r²SCAN on HSE06 geometries predicts that a complex of an As antisite on the Ga site and a Ga vacancy in zinc blende GaAs in F-43m, cubic (charge -2, spin 1/2, about Cs symmetry, nucleus: As with 3 Ga at 2.47 to 2.51 Å and 1 As at 2.54 Å, 4.19 Å from the atom with the most spin, mean of 2 alike) (remark: the isotropic part lacks core polarization; in a test radical the isotropic part was over 25% off the all-electron value) has an isotropic ⁷⁵As hyperfine coupling a of 176 MHz and an axial ⁷⁵As hyperfine coupling b (A∥ = a + 2b) of 47.8 MHz.